First-principles data

## Li$_2$MnO$_4$Si [P1]
r2SCAN+U results
density: 3.15 g cm⁻³

## Rb2TcI6 [Fm-3m]
r2SCAN+rVV10 results
density: 4.80 g cm⁻³
energy above the convex hull of competing phases: -53 meV per atom
E$_{coh}$: 2.82 eV/atom

## O$_7$U$_4$ [P$\bar{4}$3m]
r²SCAN results
density: 10.83 g cm⁻³
E$_{coh}$: 7.25 eV/atom
total DOS at the Fermi energy: 0.50 per eV per atom

## VI2Br [C2/m]
r2SCAN+rVV10 results
density: 4.84 g cm⁻³
energy above the convex hull of competing phases: 5 meV per atom
E$_{coh}$: 3.18 eV/atom